Simulation summary

## Na2TaBiO6 [R3], at 4 GPa
hybrid DFT (HSE06) results
calculated band gap: 3.00 eV